Computed values

PBEsol+DMFT at 600 K with a fixed double counting predicts that L21 AlZrCo₂ (double counting: fixed, bands: pbesol, kelvin: 600) has a magnetic ions' share of the states at the poorer edge of the gap by DMFT, taken as 0 if there is no gap or a wide band sets it of 0.00 %.
r²SCAN predicts that AlCoPt₂ (P4/mmm) has a largest atomic moment of 2.05 μB, a magnetisation of 0.00 T, a size of the spin polarisation at Fermi level of 0.00 % and a lead of parallel spins over the best other order of -161 meV per magnetic atom.
r²SCAN+rVV10 gives LaMg3InAs4 (Pnma) a formation energy of -0.86 eV/atom.
an optimally tuned hybrid (PBE-based) predicts that rhombohedral perovskite AlLaO₃ has a tuned share of exact exchange at short range of 28.1 % and a spread of the Wannier function that it's tuned on of 1.42 Å².
r²SCAN gives Sn₃Rh₃Fe₂Ti₂Zr (P3m1) a largest atomic moment of 2.32 μB, a magnetisation of 0.00 T, a size of the spin polarisation at Fermi level of 0.00 % and a lead of parallel spins over the best other order of -110 meV per magnetic atom.
r²SCAN+rVV10 gives Sc₂Ge₂N₄Se (Amm2) a net magnetic moment of 0.00 μB/atom.
r²SCAN predicts that Sc₂SrO₄ (Cmcm) has a bulk modulus of 155 GPa.
r²SCAN gives the (110) ZnCo₃ surface (Fm-3m) a surface energy of 2.02 J/m2.
PBEsol gives B2 TiZn (Pm-3m) a shear modulus of 58 GPa and a Young's modulus of 152 GPa.
HSE06+D3 gives InCuBi₂O₆ (P-1) a computed least direct gap of 2.98 eV and a density of 9.04 g/cm³.
r²SCAN predicts that the (212) OsFeMn₂ surface (P4/mmm) has a surface energy of 2.41 J/m2.
r²SCAN gives MoNb₅Sb₂ (P4₂/mcm) a density of 9.26 g/cm³, an energy above competing phases of 11 meV/atom, a cohesive energy of 5.67 eV/atom and a states at Fermi level of 0.36 per eV per atom.
r²SCAN+rVV10 gives V₃Sb₂ (Pna2₁) a largest atomic moment of 1.89 μB, a magnetisation of 0.00 T and a size of the spin polarisation at Fermi level of 0.00 %.
r²SCAN predicts that MoSc₂N (P2₁/m) has a density of 5.38 g/cm³, an energy above competing phases of 48 meV/atom, a cohesive energy of 5.67 eV/atom and a states at Fermi level of 0.55 per eV per atom.
r²SCAN gives the (211) SnMn₄NbTiSb surface (P4/mmm) a work function of 3.65 eV.
r²SCAN+U gives Cu3NiO6 (R-3m) a density of 4.23 g/cm³ and a states at Fermi level of 0.21 per eV per atom.